{"compound": "wurtzite GaN", "space_group": "P63mc", "system": "Zn on Ga's site next to interstitial H, charge 0, C3v symmetry, local vibrational mode: the 2nd highest of 3, 2-fold degenerate", "method": "RPBE at r2SCAN's lattice", "remark": "may lie within the host's longitudinal optical band", "harmonic vibrational frequency [cm⁻¹]": 735}
{"compound": "Si(110) covered with hydrogen except at the reacting site", "system": "band of the Ge-Si stretch of SiH2 bonded to Cl and Ge (mixed with the motion of the slab's own bonds; one mode per cell) at the reacting site after the step SiH2Cl2(g) → SiH2Cl* + Cl* (at two bonded surface atoms (bare Ge and bare Ge)), 1.3 nm² surface cell", "method": "r2SCAN+rVV10", "remark": "the product may have lower forms; less sure, as it couples to atoms that were held", "harmonic frequency [cm⁻¹]": 338, "harmonic frequency of the deuterated isotopologue (D replacing H) [cm⁻¹]": 326}
{"compound": "gaseous HfI2⁻", "system": "doublet, anion of: hafnium diiodide", "method": "ωB97X-D3(BJ)", "ω_1 (harmonic, 4 modes in ascending order) [cm⁻¹]": 30, "ω_2 (harmonic, 4 modes in ascending order) [cm⁻¹]": 31, "ω_3 (harmonic, 4 modes in ascending order) [cm⁻¹]": 143, "ω_4 (harmonic, 4 modes in ascending order) [cm⁻¹]": 206}
{"compound": "hydroxylated α-cristobalite SiO₂(101) (single silanols, 4.9 OH/nm²)", "system": "band of the O-H stretch of OH bonded to Hf (the highest in wavenumber of 3 such; one mode per cell) at the reacting site before the step Hf-O-H* + HfCl4 → Hf-O-HfCl3* + HCl (earlier: HfCl4 binds at O-H and loses Cl as HCl, then H2O replaces the grafted group's Cl with OH, releasing HCl (three times)), 1.6 nm² surface cell", "method": "rev-vdW-DF2", "remark": "such values missed their lab check in r2SCAN+rVV10", "harmonic frequency [cm⁻¹]": 3804}
{"compound": "gaseous SeHF⁻", "system": "doublet, anion of: fluorohydridoselenium", "method": "ωB97X-D3(BJ)", "ω_1 (harmonic, 3 modes in ascending order) [cm⁻¹]": 261, "ω_2 (harmonic, 3 modes in ascending order) [cm⁻¹]": 444, "ω_3 (harmonic, 3 modes in ascending order) [cm⁻¹]": 2485}
{"compound": "gaseous LuBr3", "system": "name: lutetium tribromide", "method": "ωB97X-D3(BJ)", "ω_1 (harmonic, 6 modes in ascending order) [cm⁻¹]": 32, "ω_2 (harmonic, 6 modes in ascending order) [cm⁻¹]": 52, "ω_3 (harmonic, 6 modes in ascending order) [cm⁻¹]": 53, "ω_4 (harmonic, 6 modes in ascending order) [cm⁻¹]": 217, "ω_5 (harmonic, 6 modes in ascending order) [cm⁻¹]": 267, "ω_6 (harmonic, 6 modes in ascending order) [cm⁻¹]": 267}
{"compound": "zinc-blende GaAs", "space_group": "F-43m", "system": "Si on Ga's site next to interstitial H, charge 0, C3v symmetry, local vibrational mode: the 2nd highest of 3, a bend or wag of H across its bond to Si, 2-fold degenerate", "method": "PBEsol at r2SCAN's lattice", "harmonic vibrational frequency (64-site supercell, single k-point) [cm⁻¹]": 831}
{"compound": "2H-Se₂W", "system": "W vacancy defect adjacent to interstitial H, 2H polytype, at the measured lattice, charge -1, C2v symmetry, local vibrational mode: the 3rd highest of 3, a bend or wag of H across its bonds to W and W", "method": "r2SCAN meta-GGA", "remark": "the ground state's spin is unsure; may depend on the cell's size and k-points", "harmonic vibrational frequency [cm⁻¹]": 798, "wavenumber ν̃ in the harmonic approximation for ²H on the defect's H site [cm⁻¹]": 567}
{"compound": "gaseous RhO(OH)", "system": "name: hydroxooxorhodium", "method": "ωB97X-D3(BJ)", "ω_1 (harmonic, 6 modes in ascending order) [cm⁻¹]": 156, "ω_2 (harmonic, 6 modes in ascending order) [cm⁻¹]": 390, "ω_3 (harmonic, 6 modes in ascending order) [cm⁻¹]": 655, "ω_4 (harmonic, 6 modes in ascending order) [cm⁻¹]": 732, "ω_5 (harmonic, 6 modes in ascending order) [cm⁻¹]": 987, "ω_6 (harmonic, 6 modes in ascending order) [cm⁻¹]": 3867}
{"compound": "2×1-reconstructed (100) face of germanium with one hydrogen atom chemisorbed on every dimer atom", "system": "band of the C-H stretch of CH3 bonded to N (the lower in wavenumber of 2 such; 2 modes per cell) at the reacting site after the step Ge-H* + SiMe3(NMe2) → Ge-NMe2* + SiHMe3, 1.3 nm² surface cell", "method": "DFT (PBEsol)", "remark": "the product may have lower forms", "intensity-weighted band centre (harmonic) [cm⁻¹]": 2844}
{"compound": "monoclinic HfO₂", "system": "Ba on the Hf site adjacent to interstitial H, charge -1, C1 symmetry, local vibrational mode: the highest of 2, mainly a stretch of O-H", "method": "RPBE at r2SCAN's lattice", "harmonic vibrational frequency [cm⁻¹]": 3488}
{"compound": "β-N₄Si₃", "system": "interstitial C, charge +3, Cs symmetry, local vibrational mode: the 3rd highest of 3, in a phonon gap", "method": "r2SCAN meta-GGA", "remark": "its lab check passed, but had no case like this; may lie within the host's longitudinal optical band", "harmonic vibrational frequency [cm⁻¹]": 763, "harmonic wavenumber ν̃ with the defect's carbon-12 atom replaced by carbon-13 [cm⁻¹]": 759}
{"compound": "gaseous Zn(OH)", "system": "name: hydroxozinc", "method": "ωB97X-D3(BJ)", "ω_1 (harmonic, 3 modes in ascending order) [cm⁻¹]": 594, "ω_2 (harmonic, 3 modes in ascending order) [cm⁻¹]": 696, "ω_3 (harmonic, 3 modes in ascending order) [cm⁻¹]": 3891}
{"compound": "alpha-Al2O3", "space_group": "R-3c", "system": "C on O's site next to Ga on Al's site, charge -2, C1 symmetry, local vibrational mode: the 2nd highest of 2", "method": "RPBE at r2SCAN's lattice", "remark": "its lab check passed, but had no case like this; the structure may be metastable in r2SCAN; may lie within the host's longitudinal optical band", "harmonic vibrational frequency [cm⁻¹]": 899}
{"compound": "(0001) face of 4H-SiC with each surface silicon capped by a single OH group", "system": "gain peak (mostly the antisymmetric deformation of CH3 bonded to Si; the higher in wavenumber of 2 such) in the infrared difference spectrum (after less before, reacting groups only, field normal to the surface, 20 cm-1 line width) of the step O-H* + SiMe3(NMe2) → O-SiMe3* + HNMe2, 1.0 nm² surface cell", "method": "r2SCAN+rVV10", "remark": "an idealized termination; the product may have lower forms", "harmonic frequency [cm⁻¹]": 1480}
{"compound": "gaseous WFCl2", "system": "name: dichlorofluorotungsten", "method": "ωB97X-D3(BJ)", "ω_1 (harmonic, 6 modes in ascending order) [cm⁻¹]": 94, "ω_2 (harmonic, 6 modes in ascending order) [cm⁻¹]": 97, "ω_3 (harmonic, 6 modes in ascending order) [cm⁻¹]": 143, "ω_4 (harmonic, 6 modes in ascending order) [cm⁻¹]": 412, "ω_5 (harmonic, 6 modes in ascending order) [cm⁻¹]": 428, "ω_6 (harmonic, 6 modes in ascending order) [cm⁻¹]": 687}